Calculated properties

[rev-vdW-DF2//r2SCAN+rVV10] RuAl(110) + 1.0 I/nm² (adsorbed on the bare surface), reaction HI(g) → I(surface) + 1/2 H2(g), lateral cell area of 1.00 nm² (remark: r2SCAN+rVV10 missed its lab check; its electronic state is in doubt; r2SCAN+rVV10's magnetism here may be an artefact): mean energy change of the reaction on going from zero to this coverage = -2.12 eV
[transition-state theory on r2SCAN+rVV10] amorphous Si3N4 film surface with NH2 and NH site densities of 4.3 and 4.3 nm⁻², respectively, reaction N-H* + AlMe2(OiPr) → N-AlMe2* + iPrOH (AlMe2(OiPr) = isopropoxodimethylaluminium), at a gas pressure of 10 Pa, in a 1.16 nm² simulation cell (remark: not checked against measurements; its edge-sharing tetrahedra may be unusually reactive; one patch of a glass that a learned potential made; the slab has a lower form): Arrhenius activation energy for product desorption into the gas phase at 250 °C = 0.85 eV, log10 of the pre-exponential factor for product desorption in s⁻¹ at 250 °C = 17.4, log10 of the first-order rate constant for desorption of the gaseous product in s⁻¹ at 250 °C = 9.2
[DFT-LDA] O-deficient, Ni-doped monoclinic ZrO2 (P21/c), 3.12% of cation sites holding Ni and 1.56% of O sites empty for charge neutrality, cell and ions relaxed to zero stress, single Zr31NiO63 SQS cell (remark: not checked against measurements): smallest pseudocubic lattice constant = 5.092 Å, intermediate pseudocubic lattice parameter = 5.160 Å, longest pseudocubic lattice constant = 5.257 Å
[ωB97X-D3(BJ)] gaseous Te(iPr)2, name: diisopropyltellurium: energy of zero-point vibrations = 5.138 eV
[DD-PBE0] N_O defect in a-In-Ga-O (In/Ga = 2/1), O site initially coordinated by four In (2.14, 2.16, 2.20, 2.38 Å), Fermi level at the CBM, chemical potentials from ½N2 and ½O2 (remark: a learned potential made the glass; not checked against measurements, and a related check on crystals missed; a single hole may be bound too weakly; one site in one model): defect formation energy, q = 0 = 4.72 eV
[r2SCAN+rVV10//rev-vdW-DF2] F loss from TaF3* to give TaF2* and F* on the N-terminated (10-11) facet of epsilon-TaN (remark: the same calculation in rev-vdW-DF2 missed its lab check): Ea from the adsorbed reactant = 0.43 eV, apparent activation energy relative to the gas-phase reactant = -4.96 eV
[PBEsol on HSE06 geometries] wurtzite AlN [P63mc], interstitial C, charge 0, spin 1, about Cs symmetry (remark: such values missed their lab check; the ground state is unsure; not corrected for spin contamination; values under 150 MHz may be the supercell's): spin-spin contribution to the zero-field splitting D = 10189 MHz, magnitude of the spin-spin contribution to the fine-structure parameter E = 9 MHz
[transition-state theory on RPBE//r2SCAN+rVV10] amorphous SiO2 with 4.1 OH per nm², reaction O-H* + O-Ru(EtCp)* → (O)2Ru* + EtCpH (later ligand exchange; following O-H* + Ru(EtCp)(dmpd) → O-Ru(EtCp)* + Hdmpd; the grafted Ru is bonded to one O and one OH of the surface; dmpd = 2,4-dimethylpentadienyl), 1.45 nm² cell (remark: r2SCAN+rVV10 missed its lab check on barriers; a spin crossing wasn't calculated; may be largely strain; one patch of a glass that a learned potential made; the products lie above the transition state): log10(k/s⁻¹) at 100 °C = 0.4, log10(k/s⁻¹) at 200 °C = 3.0, log10(k/s⁻¹) at 300 °C = 4.7, log10(k/s⁻¹) at 400 °C = 5.9
[ωB97M-V//ωB97X-D3(BJ)] gas-phase dissociation GeH2(NMe3)⁺ → GeH2⁺ (as loosely held pieces) + NMe3 (remark: not checked against measurements): dissociation energy at 0 K = 2.92 eV
[HSE] 4H-silicon carbide [P6_3mc], F-N pair (F(i)–N(C)), 4H polytype, charge +1, spin 1/2, on the quasi-cubic site of C, about Cs symmetry, nucleus: N with 3 Si at 1.79 to 1.91 Å and 1 F at 1.95 Å, part of the defect and with the most spin (remark: this charge is never the stable one): l = 1 component of the spin population in the atom's PAW sphere = 0.471 electrons
[transition-state theory on rev-vdW-DF2//r2SCAN+rVV10] a-Ta2O5 (4.7 OH/nm²), bis(acetylacetonato)dicarbonylruthenium adsorbed, at a gas pressure of 10 Pa, in a 1.27 nm² simulation cell (remark: not checked against measurements; crowded by its periodic images; one patch of a glass that a learned potential made; the slab has a lower form): log10 θeq of the intact molecule at 250 °C, neglecting reactions = -3.8
[r2SCAN+rVV10] amorphous GeS2 network, one Ar atom, site of lowest insertion energy in one supercell, nearest atom of the unperturbed glass 3.25 Å from its center, tightest contact Ar–Ge 3.40 Å (remark: not checked against measurements; a learned potential made the glass): solution energy E_sol (gas-phase reference, negative = bound) = -0.18 eV, zero-point energy correction to the solution energy = 0.01 eV